DFT results

With scalar-relativistic r2SCAN, we obtain for an isolated pair of neutral Be and Zr atoms (lowest electronic state found, classical scattering by the repulsive part of the potential, Be striking Zr at rest, by laboratory energy) (remark: not checked against measurements) a nuclear contribution to the stopping cross section at 110 eV of 40.7 eV Å², a nuclear contribution to the stopping cross section at 330 eV of 65.0 eV Å², a nuclear contribution to the stopping cross section at 1099 eV of 94.6 eV Å² and a nuclear contribution to the stopping cross section at 3296 eV of 112 eV Å².
With BEEF-vdW on rescaled rev-vdW-DF2 geometries, we obtain for diffusion of C toward the bulk at the Al-terminated θ-CuAl$_2$(001) surface (1.4 C atoms per nm², from the lowest-energy adsorption site to the lowest-energy subsurface site at depth ≤ 2.15 Å) (remark: not checked against measurements) an overall energy barrier without zero-point correction of 1.26 eV.
Calculations on a bilayer of MoSSe (Se-Mo-S from the bottom) on MoSe2 midway between AbA BaB and AbA CbC stacking (stacking written from the bottom layer up, anion sites capitalized, lattice mismatch fully accommodated by strain) with r2SCAN+rVV10 (remark: not checked against measurements) yield an E − E(AbA BaB) of 22.93 meV per unit cell, a spacing of the atomic planes bounding the van der Waals gap of 3.410 angstrom and a ΔV (top vacuum − bottom vacuum) of -726.8 mV.
With HSE06 on r2SCAN geometries, we obtain for an O atom (neighbours In at 2.19 Å (which has 4 O), In at 2.20 Å (5 O), In at 2.21 Å (6 O), In at 2.24 Å (5 O); 2.76 Å from the defect) at an O vacancy (charge 0; the missing O was bonded to 2 In and 1 Ga; nearest metals Ga at 1.7 Å, In at 1.9 Å, In at 2.0 Å, Ga at 3.7 Å and In at 3.7 Å) in indium gallium oxide (amorphous, 1 In per 1 Ga) (remark: such values missed their lab check; a learned potential made the glass; the structure isn't a minimum in HSE06) a ¹⁷O C_Q of 1.79 MHz and a η (EFG) of 0.28.